Calculated properties

We ran PBEsol on anatase TiO2 with 1 In for Ti and 1 Ta for Ti in 8 formula units (lowest arrangement found, stress-free, space group P2) (remark: not checked against measurements; its symmetry isn't settled) and found that its lowest zone-center optical phonon (24-atom cell, no LO-TO splitting) is 27 cm-1 and its highest zone-center optical phonon (24-atom cell, no LO-TO splitting) is 861 cm-1.